With DFT (LDA), we obtain for CsKNaAlH6 (space group F-43m) an average volume per atom of 13.1 Å^3/atom.